triclinic Cu2InAlTe2Se2 in P1 was studied in PET-OMAD-S (machine-learned potential) (remark: without LO-TO splitting), where its top zone-centre optical mode equals 326 cm⁻¹.
tetragonal CaCu3Ge in P4mm was studied in PET-OMat-S (machine-learned potential) (remark: without LO-TO splitting), where its top zone-centre optical mode equals 254 cm⁻¹.